First-principles data

Task: estimate the GGA-PBEsol result for Mg₃Ge₂(100) (P4₃2₁2) (slab thickness = 8.0 Å).
Answer: WF 3.8 eV

Task: estimate the GGA-PBEsol result for Rh₃PtAl₄(110) (P4/mmm) (slab thickness = 10.4 Å).
Answer: WF 4.9 eV

Task: estimate the r²SCAN result for the (100) surface of LaNi2GeN (Cmcm) (7.3 Å film).
Answer: WF 3.6 eV

Q: What does vdW-DF2 give for Co₃PdNi₂(11-20) (P-6m2) (slab thickness = 3.8 Å)?
A: The WF is 5.0 eV.

Q: What does r²SCAN give for Hf₄CoP(101) (P4/mcc) (slab thickness = 6.1 Å)?
A: The WF is 3.6 eV.

Q: What does HSE12s give for Sc₄ZrNi₅(101) (P4/mmm) (slab thickness = 6.1 Å)?
A: The WF is 3.8 eV.

Q: What does r²SCAN give for Sc₄AsTe₄(010) (C2/m) (slab thickness = 8.0 Å)?
A: The WF is 4.0 eV.

Task: estimate the N12 result for Sc₃Ru₂Ga(101) (P4/mmm) (slab thickness = 12.2 Å).
Answer: WF 3.4 eV

Q: What does GAM give for Zr₂TiSi₂(100) (P4/mbm) (slab thickness = 10.2 Å)?
A: The WF is 3.4 eV.

Task: estimate the rMS-RPBEl result for MoRu₂(0001) (P6₃/mmc) (slab thickness = 13.0 Å).
Answer: WF 4.4 eV

Q: What does r²SCAN give for Ta₅Ru(100) (C2/m) (slab thickness = 14.5 Å)?
A: The WF is 4.0 eV.

Task: estimate the r²SCAN result for the (100) surface of NbSe4 (P4/mcc) (11.8 Å film).
Answer: WF 5.4 eV